compound & symmetry & case & method & remark & result \\
\hline
AgCl & R3m & S substituting for Cl (site 2 of 4), 1 in 16 & hybrid DFT (HSE06) & doubtful & total magnetic moment per cell 1 μ_B \\
Ba$_{2}$CuO$_{6}$Te & C2/m, no. 12 & neutral V$_\text{Ba}$ (12-fold site), 40-atom simulation cell & DFT (r2SCAN) & - & total magnetic moment per cell 4 μ_B; largest atomic spin magnetic moment 0.892 μ_B \\
chalcopyrite zinc tin antimonide & - & Mn incorporated on the Sn sublattice ($\mathrm{Mn_{Sn}}$), 25% Mn substitution & optB86b-vdW+U & doubtful: the moment doesn't fit the electron count, so bands are partly filled on this k-mesh & total magnetic moment per cell 3.833 μ_B; largest atomic spin magnetic moment 4.355 μ_B \\
Cr$_2$FeGaN & P4/mmm & neutral Fe on the Ga site ($\mathrm{Fe_{Ga}}$), cell size N$_{atoms}$ = 30 & HSEsol & - & total magnetic moment per cell 53.81 μ_B; largest atomic spin magnetic moment 3.139 μ_B \\
CrPd14Ag & P4/mmm & In substituting for Pd (site 1 of 5), 1 in 28 & DFT-PBEsol & doubtful & total magnetic moment per cell 4.675 μ_B \\
SeS$_2$ (selenium disulphide) & P1 & I incorporated on the S sublattice ($\mathrm{I_{S}}$) (site 1 of 4), 6.25% I substitution & PBEsol+D3(BJ) & - & total magnetic moment per cell 1 μ_B; largest atomic spin magnetic moment 0.292 μ_B \\
BaLaNO & Pmc2$_1$ & neutral native N interstitial ($\mathrm{N_{i}}$), cell size N$_{atoms}$ = 32 & MS0 & - & total magnetic moment per cell 1 μ_B; largest atomic spin magnetic moment 0.250 μ_B \\
RhCo$_6$Ni$_2$Al$_3$ & Fmmm & neutral Al on the Co site ($\mathrm{Al_{Co}}$) (next to 4 Al, 4 Co, 2 Ni and 2 Rh), cell size N$_{atoms}$ = 36 & DFT (r2SCAN) & - & total magnetic moment per cell 32.81 μ_B; largest atomic spin magnetic moment 1.966 μ_B \\
BaOsTeO6 & P312 & neutral Li interstitial, 27-atom cell & DFT (r2SCAN) & - & total magnetic moment per cell 5 μ_B; largest atomic spin magnetic moment 1.370 μ_B \\
Mg$_2$GeSiO$_6$ & P2$_1$/c & neutral Ge monovacancy ($\mathrm{V_{Ge}}$), cell size N$_{atoms}$ = 40 & DFT (r2SCAN) & - & total magnetic moment per cell 4 μ_B; largest atomic spin magnetic moment 0.532 μ_B \\
Cd$_3$B$_2$O$_6$ & P$\bar{1}$ & neutral Cd monovacancy ($\mathrm{V_{Cd}}$) (site 3 of 3), cell size N$_{atoms}$ = 44 & DFT-PBEsol & doubtful: the cell isn't fully relaxed & total magnetic moment per cell 1.082 μ_B; largest atomic spin magnetic moment 0.179 μ_B \\
K2NiF4-type Ca2SiO4 & I4/mmm & Sb substituting for Ca, 1 in 10 & DFT-PBEsol & - & total magnetic moment per cell 1 μ_B; largest atomic spin magnetic moment 0.168 μ_B \\
ZnIn$_3$AsSe$_4$ & P1 & Hf incorporated on the In sublattice ($\mathrm{Hf_{In}}$) (site 2 of 3), site fraction 1/12 & PBEsol0 & doubtful & total magnetic moment per cell 0.500 μ_B; largest atomic spin magnetic moment 0.259 μ_B \\
Zr$_2$PdS$_4$ & I4$_1$/amd & neutral Zr on the Pd site ($\mathrm{Zr_{Pd}}$), cell size N$_{atoms}$ = 28 & DFT (r2SCAN) & doubtful & total magnetic moment per cell 0.444 μ_B; largest atomic spin magnetic moment 0.051 μ_B \\
Ba$_4$Bi$_2$O & P2$_1$/m & neutral Bi monovacancy ($\mathrm{V_{Bi}}$) (8-fold site), cell size N$_{atoms}$ = 28 & DFT (r2SCAN) & - & total magnetic moment per cell 1 μ_B \\
Cr$_2$TiHf$_2$N$_5$ & R$\bar{3}$m & neutral Cr on the Ti site ($\mathrm{Cr_{Ti}}$), cell size N$_{atoms}$ = 40 & DFT (r2SCAN) & doubtful & total magnetic moment per cell 22.29 μ_B \\
As$_5$Te$_7$I & P1 & neutral I on the Te site ($\mathrm{I_{Te}}$) (site 3 of 7), cell size N$_{atoms}$ = 26 & DFT (LDA) & doubtful & total magnetic moment per cell 0.000 μ_B; largest atomic spin magnetic moment 0.000 μ_B \\
CsLiMgS$_2$ & I$\bar{4}$m2 & neutral Li monovacancy ($\mathrm{V_{Li}}$), cell size N$_{atoms}$ = 25 & DFT (r2SCAN) & - & total magnetic moment per cell 1 μ_B; largest atomic spin magnetic moment 0.150 μ_B \\
Cs2Mn3Te4 & Ibam & Bi substituting for Te, 1 in 16 & r2SCAN+rVV10 & not the ground state & total magnetic moment per cell 59 μ_B; largest atomic spin magnetic moment 4.584 μ_B \\
Mg$_3$Cd$_2$ZnSe$_6$ & P3m1 & neutral Mg monovacancy ($\mathrm{V_{Mg}}$) (site 1 of 3), cell size N$_{atoms}$ = 48 & DFT-PBEsol & doubtful: the moment doesn't fit the electron count, so bands are partly filled on this k-mesh & total magnetic moment per cell 1.555 μ_B; largest atomic spin magnetic moment 0.294 μ_B \\
HfTaS2Se2 & - & V substituting for Hf in a sheet, 1 in 6 & DFT (r2SCAN) & - & total magnetic moment per cell 1.053 μ_B; largest atomic spin magnetic moment 2.097 μ_B \\
L12 VPd$_3$ & - & Ni incorporated on the Pd sublattice ($\mathrm{Ni_{Pd}}$), site fraction 1/24 & DFT (r2SCAN) & doubtful & total magnetic moment per cell 10.57 μ_B \\
ilmenite zinc tin trioxide & - & Cd incorporated on the Sn sublattice ($\mathrm{Cd_{Sn}}$), site fraction 1/8 & SOGGA11 & - & total magnetic moment per cell 2 μ_B; largest atomic spin magnetic moment 0.202 μ_B \\
Co$_2$Ga$_2$Sn & P$\bar{3}$m1 & neutral Ga monovacancy ($\mathrm{V_{Ga}}$), cell size N$_{atoms}$ = 30 & DFT-PBEsol & doubtful & total magnetic moment per cell 0.825 μ_B; largest atomic spin magnetic moment 0.131 μ_B \\
Ba$_2$ZrTiN$_4$ & P4mm & O incorporated on the N sublattice ($\mathrm{O_{N}}$) (next to 1 Zr), site fraction 1/16 & DFT-PBEsol & doubtful & total magnetic moment per cell 0.423 μ_B; largest atomic spin magnetic moment 0.057 μ_B \\
2H-YCuO$_2$ & P6$_3$/mmc & Ge incorporated on the Cu sublattice ($\mathrm{Ge_{Cu}}$), site fraction 1/8 & DFT-PBEsol & - & total magnetic moment per cell 0.975 μ_B; largest atomic spin magnetic moment 0.111 μ_B \\
NaRaIrH$_6$ & F$\bar{4}$3m & neutral Ra monovacancy ($\mathrm{V_{Ra}}$), cell size N$_{atoms}$ = 36 & TASK & - & total magnetic moment per cell 2 μ_B; largest atomic spin magnetic moment 0.421 μ_B \\
Sc$_2$S$_3$ (discandium trisulfide) & Fddd & Nb incorporated on the Sc sublattice ($\mathrm{Nb_{Sc}}$) (site 1 of 2), site fraction 1/16 & r2SCAN+D3(BJ) & - & total magnetic moment per cell 2 μ_B; largest atomic spin magnetic moment 1.070 μ_B \\
CsGaSe$_2$ & C2/c & neutral Ga monovacancy ($\mathrm{V_{Ga}}$), cell size N$_{atoms}$ = 32 & r2SCAN+D3(BJ) & - & total magnetic moment per cell 1 μ_B; largest atomic spin magnetic moment 0.251 μ_B \\
Li2ScRhO4 & P2/m & Co substituting for Li (site 2 of 2), 1 in 8 & DFT-PBEsol & - & total magnetic moment per cell 2.009 μ_B; largest atomic spin magnetic moment 2.168 μ_B \\
cubic zinc telluride & - & Nb incorporated on the Zn sublattice ($\mathrm{Nb_{Zn}}$), site fraction 1/16 & SCAN+rVV10 & - & total magnetic moment per cell 2.999 μ_B; largest atomic spin magnetic moment 1.871 μ_B \\
WSe2 & - & In substituting for W in a sheet, 1 in 12 & DFT-PBEsol & - & total magnetic moment per cell 0.999 μ_B; largest atomic spin magnetic moment 0.084 μ_B \\